ωB97X-D3(BJ) gives gaseous SnMe (name: methyltin) a Hirshfeld charge on the Sn atom of 0.18 e, a Hirshfeld charge on the methyl ligand of -0.18 e, a Hirshfeld spin population on the Sn atom of 0.93 and a Hirshfeld spin population on the methyl ligand of 0.07.
LAK ΔSCF on r²SCAN geometries predicts that a Ta atom (bonded to 3 O at 1.99 to 2.12 Å and 5 N at 2.19 to 2.52 Å; bonded to the added O; 0.5 Å outside the electrode's outer plane) at interstitial O (2.2 Å into the amorphous HfO2 from the electrode's outer plane) in a stack of amorphous HfO2 between TaN(001) electrodes with 4.8 more O per nm² (remark: atoms' shifts narrowly missed their lab check; one small model of the interface; the stack has a lower, rebuilt form) has a core-level Ta 4f binding-energy shift (relative to the same atom without the defect) of 0.12 eV.
transition-state theory on rev-vdW-DF2//r²SCAN+rVV10 predicts that the reaction O-H* + Ru(tmm)(CO)3 → O-Ru(CO)3(tmm·H)* (Ru(tmm)(CO)3 = tricarbonyl(trimethylenemethane)ruthenium) at a full inhibitor layer of (dimethylamino)trimethylsilane (bound by SiMe3(NMe2) + H* → SiC3H9* + C2H7N; 2.8 per nm²), less one molecule per cell, on Cu2O(100) with 5.6 bridging OH/nm² (model of native copper oxide) (surface cell area 1.43 nm², p = 10 Pa) (remark: not checked against measurements; with estimated vibrations) has a Arrhenius activation energy of the reaction from the adsorbed state (250 °C) of 1.32 eV, a log10 of the rate constant of the reaction from the adsorbed state in s⁻¹ (250 °C) of 0.1, a log10 of the reverse rate constant in s⁻¹ (250 °C) of 8.4 and a log10 of the forward rate per site in s⁻¹, ignoring the reverse reaction (250 °C) of -8.7.
PBE0-D3(BJ)//ωB97X-D3(BJ) gives the gas-phase reaction SiCl3(CH2CH2CH3) + cyclo[OSiH2OSiH2OSiH2] → SiCl2(CH2CH2CH3)(OSiH2OSiH2OSiH2Cl) (second reactant: a molecular model of a siloxane ring of three Si; surface modeled: silica) (remark: not checked against measurements) a reaction enthalpy at 298 K of -46.8 kJ/mol.
r²SCAN ΔSCF on r²SCAN+rVV10 geometries gives a surface O atom (bonded to 2 H and 2 Al; donating 3 H bonds to O; level with the adsorbate-free surface's top heavy atom) beside reacted hexafluoroacetylacetone (enol) (split into C5HF6O2 (with no bond to the surface) and H (on O)) on hydroxylated (0001) surface of α-Al2O3 with a bridging OH density of 15.3 nm⁻² (coverage 0.73 × 10¹⁴ cm⁻²) (remark: its lab check passed, but had no case like this; other products may be lower) a core-level O 1s binding energy (from the vacuum level of the adsorbate-free surface, calibrated to one measured line) of 537.67 eV, a core-level O 1s binding-energy shift (relative to the substrate's own line) of 3.43 eV, an initial-state part of the O 1s shift (relative to the substrate's own line) of 2.63 eV and a final-state (screening) part of the O 1s shift (relative to the substrate's own line) of 0.80 eV.
HSE06 + one-dimensional multiphonon theory gives Ni_{Hf} in baddeleyite-type HfO2 (N↑ − N↓ equivalent to 2 μB at q = 0 and 1 μB at q = -1) (remark: the spin is unsure; the host also self-traps holes; from an extrapolated curve; near or past the s-wave limit, so it only shows fast capture; such values missed their lab check badly, and real capture can be far faster) a direct multiphonon capture cross-section at 300 K (hole capture at charge -1) of 3.2e-13 cm², a direct multiphonon capture cross-section at 150 K (hole capture at charge -1) of 7.1e-13 cm², a direct multiphonon capture cross-section at 450 K (hole capture at charge -1) of 1.9e-13 cm², a direct multiphonon capture coefficient at 300 K (hole capture at charge -1) of 2.1e-06 cm³/s and an activation energy of the capture cross-section near 300 K (hole capture at charge -1) of -0.03 eV.
CCSD(T)//ωB97X-D3(BJ) predicts that the gas-phase ligand-exchange reaction In(CH3)3 + SiH2Cl2 → In(CH3)2Cl + SiH2ClCH3 (remark: not checked against measurements) has a reaction enthalpy at 298 K of -73.8 kJ/mol.
HSE06//r²SCAN+rVV10 gives partially Br-substituted Si(110):H (one H per top Si atom, 7.2 H nm⁻² exchanged for Br) (1.25 nm² surface cell) (remark: a rebuilt layer, which a real surface needn't reach; r2SCAN+rVV10 missed its lab check on level shifts) a highest occupied level of the slab's upper half (relative to vacuum) of -5.96 eV and a lowest unoccupied level of the slab's upper half (relative to vacuum) of -4.44 eV.
r²SCAN predicts that Ge at the Σ3 (111)[1-10] symmetric tilt grain boundary of bcc Mo (A = 0.69 nm² per solute) (remark: not checked against measurements) has a free-surface segregation energy from a substitutional site in bulk Mo (negative if bound) (solute at its most stable site on either fracture surface) of -1.85 eV.
HSE06 gives He migration by the interstitial mechanism in zinc-blende SiGe [F-43m] (an ordered alloy, path: the lowest for long-range travel, charge 0) (remark: a rival form or path lies close; not checked against measurements) a migration volume (positive if pressure raises the barrier) of 2.4 Å³, a slope of the migration barrier with tensile biaxial strain in the (001) plane of -17 meV/%, a slope of the migration barrier with tensile strain under uniaxial stress along [110] (minimum over orientations) of -27 meV/% and a slope of the migration barrier with tensile strain under uniaxial stress along [110] (maximum over orientations) of 11 meV/%.
a mean-field microkinetic model on optB88-vdW//rev-vdW-DF2 (worse than guessing on published processes) predicts that thermal ALD of RuSi on Ru/Si-terminated CsCl-type RuSi(110) from RuCp2, then SiH4, then H2 (doses: 10 Pa for 2 s then 100 Pa for 10 s then 100 Pa for 10 s, with 5 s purges) (remark: this model missed its lab check; growth from the precursor alone may be false; the model has no sink for the precursor's carbon, so any that stays limits growth; self-limited growth, off the film's composition, with solid SiC favoured) has a net Ru growth per cycle (300 °C) of 0.94 atoms/nm² and a net Si growth per cycle (300 °C) of 1.4 atoms/nm².
PBEsol on r²SCAN+rVV10 geometries predicts that an unsupported 8-cation-layer ZrO2 (100) slab cleaved from the tetragonal P42/nmc phase (indices w.r.t. 3.6×3.6×5.2 Å cell, O swapped for 2 F on both sides, 1× per side per 37 Å²) (remark: not checked against measurements; it may have no barrier to the lower form; only metastable) has a surface energy (mean of both faces, relative to the crystal and free HF and H2O at 0 K) of 0.30 J/m2, an energy relative to the bulk monoclinic (P21/c) phase and free HF and H2O at 0 K of 167.1 meV per cation and a magnitude of the difference between its faces' vacuum levels of 0.00 eV.
B2GP-PLYP-D3(BJ)//ωB97X-D3(BJ) predicts that Mo⁻ formation from gaseous Mo(NH2) by electron attachment with loss of neutral NH2 (remark: not checked against measurements; a structure keeps a stray imaginary mode) has a thermochemical threshold energy at 0 K of 2.20 eV.
DD-PBE0 on HSE06 geometries predicts that v_{Ga}–W_{In} in monoclinic InGaZnO4 [P2/m] (Ga and Zn ordered in rows, charge +2, spin 1, on the In site with 6 O at a mean 2.19 Å, about C1 symmetry, nucleus: Ga with 5 O at 1.82 to 2.16 Å, 2.16 Å from the atom with the most spin) has a quadrupole coupling eQVzz/h of ⁶⁹Ga of -16.7 MHz and a net spin on the atom (in its Voronoi cell) of -0.005 electrons.
r²SCAN ΔSCF gives a Zn atom (neighbours O at 1.89, 1.91, 1.96 and 2.13 Å; nearest metal Zn at 2.74 Å; 2.26 Å from the defect) at interstitial H (charge +1; as a hydroxyl; nearest metals Zn at 2.2 Å, Zn at 2.3 Å, Zn at 2.4 Å, In at 2.8 Å and In at 2.9 Å) in amorphous In-Ga-Zn oxide (In:Ga:Zn = 5:1:6) (remark: not checked against measurements; a learned potential made the glass; without the cell's charged background, about 0.2 eV higher per unit of positive charge) a core-level Zn 2p binding-energy shift (relative to its element's mean in the defect-free film) of 0.15 eV.
ωB97M-V//ωB97X-D3(BJ) gives gaseous Ti(MeCp)Cl3 (name: trichloro(methylcyclopentadienyl)titanium) (remark: not checked against measurements) a vertical ionization energy of 9.45 eV, an adiabatic ionization energy of 8.99 eV, a vertical electron affinity of 1.81 eV, an adiabatic electron affinity of 2.35 eV and an anion vertical detachment energy of 2.66 eV.
RPBE gives the jump of one host Si atom into a neighboring Si vacancy in Ta2Si [I4/mcm] (2.53 Å jump with fractional vector 0, 0, 0.5) (remark: not checked against measurements) an energy barrier of 1.28 eV.
r²SCAN gives InGaZnO4:F (R3m, 6.25% substitution on the O site, [F] = 3.1×10²¹ cm⁻³) (crystal with Ga and Zn in separate layers, periodic array of neutral dopants, site beside 1 Ga and 3 Zn, at the undoped r2SCAN lattice, site symmetry 3m, no spin-orbit coupling) (remark: the same calculation in HSE06 missed its lab check; another form is close in energy, and other methods may prefer it) an optical effective mass along c (undoped host with as many electrons in rigid bands) of 1.01 m_e and an optical effective mass perpendicular to c (undoped host with as many electrons in rigid bands) of 0.561 m_e.
r²SCAN gives cobalt on Al sites in the CoAl(110) / Si-terminated 3C-SiC(111) coincidence interface (substituting on the most open Al site, one antisite atom per 0.90 nm², matched at 8:11 surface cells, rotated by 12.4°, SiC strained by 3.1% and -3.3%) (remark: not checked against measurements; an idealized interface, with no sites tried inside the SiC; the host has moments that may be an artifact; the interface was relaxed in a higher electronic state) a segregation energy from a substitutional site in bulk CoAl (negative if bound) of -0.77 eV.
r²SCAN+rVV10 gives atomic Cl on bare alpha-MoO3(010) (coverage of 0.77 × 10¹⁴ cm⁻²) a shortest nonbonded distance from adsorbate Cl to surface O of 2.58 Å.
r²SCAN gives an O atom (bonded to 2 In, 1 Ga and 1 Zn; 3.17 Å from the defect) at an O vacancy holding one H (charge +1; as H on metal; the missing O was bonded to 2 In and 2 Zn; nearest metals In at 1.9 Å, Zn at 2.5 Å, In at 2.6 Å, Zn at 3.0 Å and Zn at 3.4 Å) in non-crystalline In–Ga–Zn oxide with [In]:[Ga]:[Zn] = 1:1:2 (remark: such values missed their lab check; a learned potential made the glass) a quadrupole coupling C_Q of ¹⁷O of 4.07 MHz and a field-gradient asymmetry η of 0.14.
r²SCAN+rVV10//rev-vdW-DF2 gives atomic Br adsorbed on W(110) (remark: the same calculation in rev-vdW-DF2 missed its lab check) an adsorption energy (negative if bound) of -4.12 eV and a formation energy (against HBr(g) and H2(g)) of -2.43 eV.
r²SCAN predicts that wurtzite Al0.75Sc0.25N alloyed with Y at 8.33% of the cation sites ((0001) film, εxx = εyy = +1%, single SQS cell (Al32Sc12Y4N48), single ferroelectric domain) (remark: the same calculation in r2SCAN+rVV10 missed its lab check) has a piezoelectric constant d33,f of a clamped film (along its normal) of 12.40 pm/V.
r²SCAN + one-dimensional multiphonon theory with HSE06 coupling gives N_{Ga} in wurtzite GaN (N↑ − N↓ equivalent to 1 μB at q = -1 and 2 μB at q = -2) (remark: the spin is unsure; from an extrapolated curve; other routes probably dominate; such values missed their lab check badly, and real capture can be far faster) a direct multiphonon capture cross-section at 300 K (hole capture at charge -2) of 1e-23 cm².